{"compound": "Ti3NbN4", "space_group": "Pmm2", "method": "SevenNet-0 (machine-learned potential)", "lowest optical phonon at the zone centre (negative if imaginary) [cm⁻¹]": 149.7}
{"compound": "TiNi4Cu", "space_group": "F-43m", "method": "r2SCAN meta-GGA", "lowest optical phonon at the zone centre (negative if imaginary) [cm⁻¹]": 85.76}
{"compound": "SO2", "space_group": "Fdd2", "method": "SOGGA", "lowest optical phonon at the zone centre (negative if imaginary) [cm⁻¹]": 50.15}
{"compound": "gamma-CuTi-type TiAg", "method": "EAM (force field)", "lowest optical phonon at the zone centre (negative if imaginary) [cm⁻¹]": 84.35}
{"compound": "Ti4TaCu3", "space_group": "P4/mmm", "method": "GGA-PBEsol", "lowest optical phonon at the zone centre (negative if imaginary) [cm⁻¹]": 58.06}
{"compound": "Ta₃Cu₂", "space_group": "I4/mmm", "method": "r2SCAN meta-GGA", "lowest optical phonon at the zone centre (negative if imaginary) [cm⁻¹]": 98.84}
{"compound": "BeZnSeTe", "space_group": "R3m", "method": "GGA-PBEsol", "lowest optical phonon at the zone centre (negative if imaginary) [cm⁻¹]": 60.98, "mean lattice thermal conductivity at 300 K [W/(m K)]": 20.88, "lattice thermal conductivity across the c axis at 300 K [W/(m K)]": 22.48, "mean lattice thermal conductivity at 300 K with a single isotope of each element [W/(m K)]": 22.86}
{"compound": "LaAgCdAs₂", "space_group": "P3m1", "method": "PET-OMAD-S (machine-learned potential)", "lowest optical phonon at the zone centre (negative if imaginary) [cm⁻¹]": 59.92, "mean lattice thermal conductivity at 300 K [W/(m K)]": 1.834, "lattice thermal conductivity across the c axis at 300 K [W/(m K)]": 2.197, "lattice thermal conductivity along the c axis at 300 K [W/(m K)]": 1.109, "mean lattice thermal conductivity at 300 K with a single isotope of each element [W/(m K)]": 1.838}
{"compound": "InSnCu4", "space_group": "F-43m", "method": "HISS", "lowest optical phonon at the zone centre (negative if imaginary) [cm⁻¹]": 62.22}
{"compound": "NbSbP₂O₁₀", "space_group": "P4mm", "system": "-1.6% equibiaxial strain in (001)", "method": "GGA-PBEsol", "lowest optical phonon at the zone centre (negative if imaginary) [cm⁻¹]": -116.7, "mean electronic relative permittivity": 4.013, "long-wavelength refractive index (mean over directions)": 2.003, "birefringence (extraordinary less ordinary index)": 0.010}
{"compound": "In₆GaNAs₆", "space_group": "R3m", "method": "PET-OMAD-S (machine-learned potential)", "lowest optical phonon at the zone centre (negative if imaginary) [cm⁻¹]": -94.09}
{"compound": "Ru₄Zn₂GaGe", "space_group": "P4/mmm", "method": "SevenNet-l3i5 (machine-learned potential)", "lowest optical phonon at the zone centre (negative if imaginary) [cm⁻¹]": 62.34}
{"compound": "Lu6TeS12", "space_group": "R-3", "system": "on the lattice of Sc6TeS12", "method": "GGA-PBEsol", "lowest optical phonon at the zone centre (negative if imaginary) [cm⁻¹]": 62.92}
{"compound": "KRbMg₂Bi₂", "space_group": "P4mm", "method": "GGA-PBEsol", "lowest optical phonon at the zone centre (negative if imaginary) [cm⁻¹]": 53.22, "mean lattice thermal conductivity at 300 K [W/(m K)]": 2.059, "lattice thermal conductivity across the c axis at 300 K [W/(m K)]": 2.708, "lattice thermal conductivity along the c axis at 300 K [W/(m K)]": 0.760, "mean lattice thermal conductivity at 300 K with a single isotope of each element [W/(m K)]": 2.093}
{"compound": "La2PtSe", "space_group": "P4/mmm", "method": "GGA-PBEsol", "lowest optical phonon at the zone centre (negative if imaginary) [cm⁻¹]": 57.89}
{"compound": "K₂HfCl₄Br₂", "space_group": "I4/m", "method": "r2SCAN meta-GGA", "lowest optical phonon at the zone centre (negative if imaginary) [cm⁻¹]": 32.56, "mean electronic relative permittivity": 2.874, "long-wavelength refractive index (mean over directions)": 1.695, "birefringence (extraordinary less ordinary index)": 0.042}
{"compound": "CuCoPd₂As₂", "space_group": "P-4m2", "method": "GGA-PBEsol", "lowest optical phonon at the zone centre (negative if imaginary) [cm⁻¹]": 52.08}
{"compound": "PbCaS₂", "space_group": "R-3m", "method": "PET-OMat-S (machine-learned potential)", "lowest optical phonon at the zone centre (negative if imaginary) [cm⁻¹]": 67.79}
{"compound": "Nb4AlC2As", "space_group": "P-6m2", "method": "GGA-PBEsol", "lowest optical phonon at the zone centre (negative if imaginary) [cm⁻¹]": 100.3, "resistivity from phonons at 300 K (in the basal plane) [μΩ cm]": 15.44, "resistivity from phonons at 300 K (along c) [μΩ cm]": 72.73, "electron-phonon coupling constant λ": 0.364, "electrons' mean free path at 300 K [nm]": 7.548}
{"compound": "Al4NiZn3", "space_group": "P4/mmm", "method": "GGA-PBEsol", "lowest optical phonon at the zone centre (negative if imaginary) [cm⁻¹]": 26.77}
{"compound": "Pt₄S₂Se₅Te", "space_group": "P3m1", "system": "+1% equibiaxial strain in (0001)", "method": "rVV10", "lowest optical phonon at the zone centre (negative if imaginary) [cm⁻¹]": 23.71}
{"compound": "silicon monosulfide", "space_group": "Cmc2₁", "method": "rVV10", "lowest optical phonon at the zone centre (negative if imaginary) [cm⁻¹]": 33.09}
{"compound": "PdCu2Ga", "space_group": "P4/mmm", "method": "r2SCAN meta-GGA", "remark": "doubtful: differences from other cells or methods may come from unequal k-meshes, smearings or other settings", "lowest optical phonon at the zone centre (negative if imaginary) [cm⁻¹]": 126.4}
{"compound": "LaFeGe₃", "space_group": "I4mm", "method": "HSE06 hybrid DFT", "lowest optical phonon at the zone centre (negative if imaginary) [cm⁻¹]": 101.6}
{"compound": "Sn2Ge7Si3", "space_group": "P3m1", "system": "+3% shear strain between [1-100] and [11-20]", "method": "SG4", "lowest optical phonon at the zone centre (negative if imaginary) [cm⁻¹]": 31.15}
{"compound": "Zr2AgAl", "space_group": "P4/mmm", "system": "+1.5% uniaxial strain along [110], other dimensions held", "method": "GGA-PBEsol", "lowest optical phonon at the zone centre (negative if imaginary) [cm⁻¹]": 110.1}
{"compound": "KYS2", "space_group": "R-3m", "system": "-1% biaxial strain in the (11-20) plane", "method": "PET-OMAD-S (machine-learned potential)", "lowest optical phonon at the zone centre (negative if imaginary) [cm⁻¹]": 106.6}
{"compound": "AuBPAs", "space_group": "Pmm2", "method": "GGA-PBEsol", "lowest optical phonon at the zone centre (negative if imaginary) [cm⁻¹]": 108.6}
{"compound": "zinc-blende GaN", "space_group": "F-43m", "system": "+3% shear strain between [110] and [001]", "method": "PBEsol+D3(BJ)", "lowest optical phonon at the zone centre (negative if imaginary) [cm⁻¹]": 543.2, "mean electronic relative permittivity": 5.924, "long-wavelength refractive index (mean over directions)": 2.434, "experiment": "unstrained GaN (zinc blende, F-43m): electronic permittivity 5.35 (single crystal, 300 K); unstrained GaN (zincblende, F-43m): refractive index 2.25 (at 1550 nm)"}
{"compound": "ZrPd₂Mg", "space_group": "Fm-3m", "method": "HSE12", "lowest optical phonon at the zone centre (negative if imaginary) [cm⁻¹]": 83.15}
{"compound": "strontium zinc oxide", "space_group": "P3₁21", "method": "GGA-PBEsol", "lowest optical phonon at the zone centre (negative if imaginary) [cm⁻¹]": 39.09, "mean electronic relative permittivity": 4.007, "long-wavelength refractive index (mean over directions)": 2.002, "birefringence (extraordinary less ordinary index)": 0.007}
{"compound": "ordered Hg₀.₅Zn₀.₅Se", "space_group": "R3m", "method": "GGA-PBEsol", "lowest optical phonon at the zone centre (negative if imaginary) [cm⁻¹]": 31.03, "mean lattice thermal conductivity at 300 K [W/(m K)]": 1.946, "lattice thermal conductivity across the c axis at 300 K [W/(m K)]": 2.236, "mean lattice thermal conductivity at 300 K with a single isotope of each element [W/(m K)]": 1.965}